{"formula": "Pb2Ge5Si5", "sg": "P3m1", "xc": "MACE-MPA-0 (machine-learned potential)", "remark": "without LO-TO splitting", "highest zone-center phonon frequency [cm-1]": 390}
{"formula": "CuAu-ordered Ga₂AsSb", "sg": "#115", "case": "(001) biaxial strain, ε = +2.4%", "xc": "LDA", "remark": "without LO-TO splitting", "highest zone-center phonon frequency [cm-1]": 239}
{"formula": "indium gallium telluride (InGaTe₂)", "sg": "#140", "case": "(001) biaxial strain, ε = +1.2%", "xc": "PBE", "remark": "without LO-TO splitting", "highest zone-center phonon frequency [cm-1]": 228}
{"formula": "tin telluride (SnTe)", "sg": "#160", "lab value": "SnTe (rock salt, Fm-3m): zone-centre TO phonon 3.2 meV (4 K)", "xc": "r2SCAN+rVV10", "remark": "without LO-TO splitting", "highest zone-center phonon frequency [cm-1]": 70}
{"formula": "barium strontium manganese oxide (BaSrMn₂O₆)", "sg": "#187", "xc": "PET-OMat-S (machine-learned potential)", "remark": "not the ground state; without LO-TO splitting", "highest zone-center phonon frequency [cm-1]": 652}
{"formula": "Al₂SeS", "sg": "#187", "case": "(0001) biaxial strain, ε = +2.4%", "xc": "PBE+D3(BJ)", "remark": "without LO-TO splitting", "highest zone-center phonon frequency [cm-1]": 468}
{"formula": "MoTe₄Br", "case": "free-standing 2D crystal, uniaxial ΔL/L0 = +1% along the in-plane direction orthogonal to a shortest lattice vector", "xc": "SevenNet-0 (machine-learned potential)", "remark": "without LO-TO splitting", "highest zone-center phonon frequency [cm-1]": 204}
{"formula": "silver copper bromide (AgCuBr₂)", "sg": "#166", "xc": "GFN1-xTB (tight binding)", "remark": "without LO-TO splitting", "highest zone-center phonon frequency [cm-1]": 154}